r2SCAN+rVV10 gives an isolated slab with 5 metal-atom layers built from bulk ferroelectric Pca21 HfO2 in the (101) orientation (uncapped clean surfaces, c-axis polar) (remark: not checked against measurements; it may have no barrier to the lower form; only metastable) a fraction of the bulk polar displacement present at the slab centre, along the bulk polar direction of 70 %, a size of the in-plane polar shift between the cation and anion sublattices in the middle of the film of 0.236 Å and a cation off-centring towards the positive face, measured relative to the anions at the film centre of 0.065 Å.